First-principles data

When a pair made of a substitutional Lu impurity at the Hf site and a substitutional Nb impurity at the Hf site in monoclinic HfO2 (P21/c) (charge +1, spin 1/2, about C1 symmetry, nucleus: O with 1 Nb at 1.89 Å, 1 Hf at 2.21 Å and 1 Lu at 2.21 Å, 2.85 Å from the atom with the most spin) is calculated with PBEsol on HSE06 geometries, the isotropic ¹⁷O hyperfine coupling a is -3.56 MHz, the axial ¹⁷O hyperfine coupling b (A∥ = a + 2b) is -5.61 MHz, the quadrupole coupling eQVzz/h of ¹⁷O is -0.54 MHz and the net spin on the atom (in its Voronoi cell) is 0.035 electrons.

We ran DD-PBE0 on HSE06 geometries on a pair made of a substitutional Fe impurity at the Ga site and a substitutional Li impurity at the Ga site in beta-Ga2O3 (C2/m) (charge 0, spin 5/2, on the Ga site with 4 O at a mean 1.84 Å and the Ga site with 6 O at a mean 2.00 Å, about C1 symmetry, nucleus: O with 1 Fe at 1.73 Å, 1 Ga at 1.87 Å and 1 Li at 1.96 Å, 1.73 Å from the atom with the most spin) and found that its isotropic ¹⁷O hyperfine coupling a is -5.85 MHz, its axial ¹⁷O hyperfine coupling b (A∥ = a + 2b) is 6.54 MHz, its quadrupole coupling eQVzz/h of ¹⁷O is -6.96 MHz and its net spin on the atom (in its Voronoi cell) is 0.113 electrons.

We ran HSE06 on La on Zr's site in monoclinic ZrO2 (P21/c) (charge +2, spin 3/2, about C1 symmetry, nucleus: O with 1 O at 2.10 Å and 4 Zr at 2.22 to 2.45 Å, 8.09 Å from the atom with the most spin) (remark: a lower, rearranged state exists) and found that its isotropic ¹⁷O hyperfine coupling a is -24.3 MHz, its axial ¹⁷O hyperfine coupling b (A∥ = a + 2b) is -24.6 MHz, its quadrupole coupling eQVzz/h of ¹⁷O is -7.34 MHz, its field-gradient asymmetry η is 0.04, its net spin on the atom (in its Voronoi cell) is 0.458 electrons and its net s spin on the atom (in its PAW sphere) is 0.012 electrons.

We ran PBEsol on HSE06 geometries on a pair made of a substitutional Ge impurity at the Al site and a substitutional Zn impurity at the Al site in corundum (Al2O3) (charge -1, spin 1/2, about C3 symmetry, nucleus: O with 3 Al at 1.82 to 1.93 Å and 1 Ge at 2.07 Å, 2.07 Å from the atom with the most spin, mean of 3 alike) (remark: this charge is never the stable one) and found that its isotropic ¹⁷O hyperfine coupling a is -117 MHz, its axial ¹⁷O hyperfine coupling b (A∥ = a + 2b) is -17.7 MHz, its quadrupole coupling eQVzz/h of ¹⁷O is 2.26 MHz and its net spin on the atom (in its Voronoi cell) is 0.115 electrons.

When a pair made of a substitutional B impurity at the Si site and a substitutional F impurity at the O site in hafnon (HfSiO4) (charge -1, spin 1/2, about Cs symmetry, nucleus: O with 1 Si at 1.65 Å and 2 Hf at 2.08 to 2.25 Å, 2.85 Å from the atom with the most spin, mean of 2 alike) is calculated with DD-PBE0 on HSE06 geometries (remark: this charge is never the stable one), the isotropic ¹⁷O hyperfine coupling a is -49.9 MHz, the axial ¹⁷O hyperfine coupling b (A∥ = a + 2b) is -6.80 MHz, the quadrupole coupling eQVzz/h of ¹⁷O is 3.05 MHz and the net spin on the atom (in its Voronoi cell) is 0.053 electrons.

We ran HSE06 on Li on Mg's site next to Li on Mg's site in MgO (Fm-3m) (charge 0, spin 1, about D2h symmetry, nucleus: O with 6 Mg at 2.10 to 2.17 Å, 2.77 Å from the atom with the most spin, mean of 2 alike) (remark: HSE06, which gave the structure, may spread the hole too far) and found that its isotropic ¹⁷O hyperfine coupling a is -6.76 MHz, its axial ¹⁷O hyperfine coupling b (A∥ = a + 2b) is -9.86 MHz, its quadrupole coupling eQVzz/h of ¹⁷O is -2.45 MHz, its field-gradient asymmetry η is 0.19, its net spin on the atom (in its Voronoi cell) is 0.116 electrons and its net s spin on the atom (in its PAW sphere) is 0.003 electrons.

We ran HSE06 on Mg on Hf's site next to Sr on Hf's site in HfZrO4 (Pc) (polar orthorhombic phase, Hf and Zr in alternate (001) planes, charge -1, spin 1/2, about C1 symmetry, nucleus: O with 1 O at 1.33 Å, 1 Mg at 2.13 Å and 1 Zr at 2.27 Å, with the most spin) (remark: this charge is never the stable one) and found that its isotropic ¹⁷O hyperfine coupling a is -40.2 MHz, its axial ¹⁷O hyperfine coupling b (A∥ = a + 2b) is -80.0 MHz, its quadrupole coupling eQVzz/h of ¹⁷O is -14.8 MHz, its field-gradient asymmetry η is 0.84, its net spin on the atom (in its Voronoi cell) is 0.447 electrons and its net s spin on the atom (in its PAW sphere) is 0.008 electrons.

When a pair made of a vacancy on the Ge sublattice and the H interstitial in α-quartz GeO2 (P3121) (charge 0, spin 1/2, about C1 symmetry, nucleus: O with 2 Ge at 1.74 to 1.75 Å, 2.9 Å from the atom with the most spin) is calculated with PBEsol on HSE06 geometries, the isotropic ¹⁷O hyperfine coupling a is -5.12 MHz, the axial ¹⁷O hyperfine coupling b (A∥ = a + 2b) is -3.14 MHz, the quadrupole coupling eQVzz/h of ¹⁷O is -7.29 MHz and the net spin on the atom (in its Voronoi cell) is 0.018 electrons.

When a pair made of a substitutional Zr impurity at the La site and an O self-interstitial in A-La2O3 (charge +2, spin 1/2, about C1 symmetry, nucleus: O with 4 La at 2.36 to 2.45 Å, 3.78 Å from the atom with the most spin) is calculated with HSE06, the isotropic ¹⁷O hyperfine coupling a is -3.62 MHz, the axial ¹⁷O hyperfine coupling b (A∥ = a + 2b) is -3.80 MHz, the quadrupole coupling eQVzz/h of ¹⁷O is -0.48 MHz, the field-gradient asymmetry η is 0.18, the net spin on the atom (in its Voronoi cell) is 0.021 electrons and the net s spin on the atom (in its PAW sphere) is 0.001 electrons.

When a pair made of a substitutional Ag impurity at the Zn site and a substitutional Na impurity at the Zn site in B4 ZnO (charge -1, spin 1/2, about Cs symmetry, nucleus: O with 4 Zn at 1.96 to 1.98 Å, 4.9 Å from the atom with the most spin, mean of 2 alike) is calculated with PBEsol on HSE06 geometries (remark: sensitive to the k-mesh), the isotropic ¹⁷O hyperfine coupling a is -1.13 MHz, the axial ¹⁷O hyperfine coupling b (A∥ = a + 2b) is -1.72 MHz, the quadrupole coupling eQVzz/h of ¹⁷O is 0.49 MHz and the net spin on the atom (in its Voronoi cell) is 0.009 electrons.

When F on O's site next to interstitial H in ZrSiO4 (I41/amd) (charge +1, spin 1/2, about C1 symmetry, nucleus: O with 1 Si at 1.61 Å and 2 Zr at 2.21 to 2.23 Å, 2.21 Å from the atom with the most spin) is calculated with r²SCAN on HSE06 geometries (remark: this charge is never the stable one; in a test radical the isotropic part was over 25% off the all-electron value), the isotropic ¹⁷O hyperfine coupling a is -0.03 MHz and the axial ¹⁷O hyperfine coupling b (A∥ = a + 2b) is -1.21 MHz.

We ran r²SCAN on HSE06 geometries on Pd on Sn's site in rutile SnO2 (P42/mnm) (charge +1, spin 1/2, about C2v symmetry, nucleus: O with 1 Pd at 1.95 Å and 2 Sn at 2.10 Å, 3.9 Å from the atom with the most spin) (remark: in a test radical the isotropic part was over 25% off the all-electron value) and found that its isotropic ¹⁷O hyperfine coupling a is -14.2 MHz and its axial ¹⁷O hyperfine coupling b (A∥ = a + 2b) is -22.5 MHz.

We ran HSE06 on a substitutional Ir impurity at the In site in c-In2O3 (charge +1, spin 1/2, on the In site with 6 O at a mean 2.18 Å, about Ci symmetry, nucleus: O with 4 In at 2.11 to 2.24 Å, 4.07 Å from the atom with the most spin, mean of 2 alike) and found that its isotropic ¹⁷O hyperfine coupling a is -4.51 MHz, its axial ¹⁷O hyperfine coupling b (A∥ = a + 2b) is -1.85 MHz, its quadrupole coupling eQVzz/h of ¹⁷O is -1.62 MHz, its field-gradient asymmetry η is 0.80, its net spin on the atom (in its Voronoi cell) is 0.010 electrons and its net s spin on the atom (in its PAW sphere) is 0.001 electrons.

When a substitutional Ag impurity at the Ti site in tetragonal SrTiO3 (I4/mcm) (charge -2, spin 1/2, about Ci symmetry, nucleus: O with 1 Ti at 1.76 Å, 1 Ag at 2.24 Å and 3 Sr at 2.50 to 3.01 Å, 2.24 Å from the atom with the most spin, mean of 2 alike) is calculated with HSE06 (remark: some of the distortion may be the host's own), the isotropic ¹⁷O hyperfine coupling a is -3.37 MHz, the axial ¹⁷O hyperfine coupling b (A∥ = a + 2b) is -2.24 MHz, the quadrupole coupling eQVzz/h of ¹⁷O is -0.93 MHz, the field-gradient asymmetry η is 0.83, the net spin on the atom (in its Voronoi cell) is 0.008 electrons and the net s spin on the atom (in its PAW sphere) is 0.001 electrons.

When a pair made of a substitutional P impurity at the Si site and a substitutional S impurity at the O site in alpha-quartz SiO2 (charge 0, spin 1/2, about C1 symmetry, nucleus: O with 1 P at 1.59 Å and 1 Si at 1.63 Å, 1.59 Å from the atom with the most spin) is calculated with DD-PBE0 on HSE06 geometries (remark: this charge is never the stable one), the isotropic ¹⁷O hyperfine coupling a is -18.0 MHz, the axial ¹⁷O hyperfine coupling b (A∥ = a + 2b) is -2.25 MHz, the quadrupole coupling eQVzz/h of ¹⁷O is -7.78 MHz and the net spin on the atom (in its Voronoi cell) is 0.013 electrons.

When a substitutional Tc impurity at the Ti site in rutile TiO2 (P42/mnm) (charge -1, spin 1, about D2h symmetry, nucleus: O with 2 Ti at 1.94 to 1.95 Å and 1 Tc at 2.00 Å, 2.0 Å from the atom with the most spin, mean of 2 alike) is calculated with r²SCAN on HSE06 geometries (remark: in a test radical the isotropic part was over 25% off the all-electron value), the isotropic ¹⁷O hyperfine coupling a is -1.11 MHz and the axial ¹⁷O hyperfine coupling b (A∥ = a + 2b) is 1.69 MHz.